{"formula": "tetragonal (P42/nmc) ZrO2 with Ga on 6.25% of the cation sites and compensating vacancies on 1.56% of the O sites", "case": "clamped to the polar phase's (111) plane at +1% biaxial strain, in its own lowest orientation, one quasi-random Zr30Ga2O63 cell", "xc": "r2SCAN+rVV10", "average AIM (Bader) charge of Ga [e]": 1.98, "average AIM (Bader) charge of Zr [e]": 2.69, "average AIM (Bader) charge of O [e]": -1.34}